Calculations on tetragonal Sc2Ti2GaGe (P4/nmm) ((2,2) superlattice) with r²SCAN yield a formation energy of -0.65 eV per atom.
Calculations on CaUSi4 (Pmma) (2 + 2 superlattice) with PET-OMat-S (machine-learned potential) (remark: not the ground state) yield a shear modulus (Hill average) of 35.23 GPa, a Young's modulus (Hill average) of 92.56 GPa, a Poisson's ratio (Hill average) of 0.314, a longitudinal speed of sound in a polycrystal of 4.764 km/s, a transverse speed of sound in a polycrystal of 2.483 km/s and an elastic Debye temperature of 310.5 K.
With PET-OMat-S (machine-learned potential), we obtain for orthorhombic CdHgZn4Se2Te4 (C222) ((2,2) superlattice) a volume of 26.6 Å³ per atom.
With r²SCAN, we obtain for tetragonal LaZnAl2Ge (I4mm) a density of states within about 0.4 eV of the Fermi level of 0.429 states/eV per atom.
Calculations on orthorhombic ScCu2 (Imma) with PBEsol yield a volume of 15.0 Å³ per atom.
Calculations on tetragonal TiCoPdIn (P4/nmm) with PET-OMat-S (machine-learned potential) yield a bulk modulus of 139 GPa.
Calculations on hexagonal ZrPt2Ga (P63/mmc) with r²SCAN yield a density of states within about 0.4 eV of the Fermi level of 0.411 states/eV per atom.
With PBEsol, we obtain for tetragonal SnGeSi2C2 (I-4m2) ((1,1) superlattice) a formation energy of 0.42 eV per atom.
Calculations on Zr4C (Pm-3m) with BEEF-vdW yield a density of states within about 0.4 eV of the Fermi level of 1.168 states/eV per atom.
With WC, we obtain for tetragonal ZrTaV2GeSi (P4mm) ((1,1) superlattice) a density of states within about 0.4 eV of the Fermi level of 0.492 states/eV per atom.
Calculations on cubic Ta6RhSb (Pm-3) ((1,1) superlattice) with r²SCAN yield a density of 15.34 g/cm³, a mean distance to the nearest neighbour of 2.659 Å, a lattice constant a of 5.215 Å, a mean distance from Rh to its 12 nearest neighbours of 2.908 Å and a mean distance from Sb to its 12 nearest neighbours of 2.923 Å.
Calculations on trigonal FrKAgAuTe2 (P-3m1) ((2,2) superlattice) with r²SCAN yield a theoretical band gap of 0.00 eV.